Simulation summary

tetragonal MgSO4 in I41/amd, no. 141, (1 1 0) facet, slab thickness = 11.6 Å / LDA / electron affinity 3.0 eV
triclinic cesium mercury tin sulfide Cs2Hg3Sn2S8 in P-1, no. 2, Bi_{Hg} defect (3-fold site), substituted fraction x = 1/6 / HSE (remark: doubtful: it includes the strain energy of another functional's geometry) / substitution energy 1.6 eV
orthorhombic intermetallic Mg2Pd5Al in Pbam, no. 55, (1 0 0) facet, slab thickness = 8.1 Å / HISS / density of states within about 0.2 eV of the Fermi level 0.269 states/eV per atom
orthorhombic Al2Mn2SiGe in Imma, no. 74 / GGA-PBEsol / volume 14 Å³/atom
NaH2S2O4 in C2, Br substituting for S (3-fold site), 1 in 8 / r²SCAN / net spin moment of the cell 1 μB / largest spin moment on one atom 0.322 μB
monoclinic AuRbSeS2 in C2/c, no. 15, (1 1 0) facet, slab thickness = 10.9 Å / MS0 (remark: doubtful: it includes the strain energy of another functional's geometry) / surface energy 0.1 J/m2
tetragonal AgNa2AsS4 in I-4, no. 82, (1 0 0) facet, slab thickness = 7.0 Å / HSE / calculated band gap 3.0 eV
Ru5Ir in P-62m / r²SCAN / density of states within about 0.4 eV of the Fermi level 0.795 states/eV per atom
rock-salt YN in Fm-3m, no. 225, Cr_{Y} defect, substituted fraction x = 1/16 / TM / net spin moment of the cell 3 μB / largest spin moment on one atom 2.767 μB
cubic CaSiO3 perovskite, Fe_{Si} defect, substituted fraction x = 1/8 / r2SCAN+rVV10 (remark: doubtful: it includes the strain energy of another functional's geometry) / substitution energy 5.3 eV
monoclinic ordered InP0.6As0.4 in C2, no. 5 / GGA-PBEsol / transverse speed of sound in a polycrystal 2.416 km/s / elastic Debye temperature 269.4 K
monoclinic cadmium magnesium zinc telluride CdMg3Zn2Te6 in Cm, no. 8 / SevenNet-l3i5+D3(BJ) (machine-learned potential) / volume 32 Å³/atom